Calculated properties

Si vacancy with added 2 H near the interface of pseudomorphic Si0.75Ge0.25 on Si(001), 3.4 Å on the silicon side of interface no. 1; DFT (r2SCAN) (remark: one site in one model; shallow levels aren't counted); most stable defect charge state with the Fermi energy at the valence-band maximum of Si0.75Ge0.25 0.00 e; most stable defect charge when the Fermi energy is at the bottom of the Si0.75Ge0.25 conduction band -1 e
near-interface V_Si in a SiO2/Si0.75Ge0.25(001) stack (Si0.75Ge0.25 strained to Si), depth in Si0.75Ge0.25 = 5.0 Å relative to interface 1, first-shell neighbours 1×Ge, 3×Si; TASK (remark: one site in one model; shallow levels aren't counted; a nearby site is lower; a lower state of another sort isn't counted); most stable defect charge state with the Fermi energy at the valence-band maximum of Si0.75Ge0.25 0.00 e; most stable defect charge when the Fermi energy is at the bottom of the Si0.75Ge0.25 conduction band -2 e
H at an interstitial site near the interface between HfO2/SiO2 and strained Si0.75Ge0.25(001) (in-plane lattice parameter of Si), 0.3 Å into the amorphous SiO2 from interface 4, the lower (001) face of Si0.75Ge0.25 against SiO2, bonded to 1 O at charge +1, bonded to 1 Si at charge -1; hybrid DFT (HSE06) (remark: one site in one model; shallow levels aren't counted; its depth differs with its charge); most stable defect charge state with the Fermi energy at the valence-band maximum of Si0.75Ge0.25 1 e; most stable defect charge when the Fermi energy is at the bottom of the Si0.75Ge0.25 conduction band -1 e